At the HSE06 level, ordered Ca2ZnSb0.5As0.5Bi (space group Cm) shows a calculated Eg of 0.7 eV.
At the r²SCAN level, Ta6C5 (space group C2/m) (-2% biaxial strain in the (001) plane) shows an atomic volume of 12 Å^3/atom.
According to PET-OMAD-S (machine-learned potential), ordered AlAs0.5Sb0.5 (space group Pmn21) (external pressure of 3 GPa) has an atomic volume of 25 Å^3/atom.
At the PET-MAD-S 1.6 (machine-learned potential) level, CsHgInF6 (space group P312) shows an atomic volume of 22 Å^3/atom.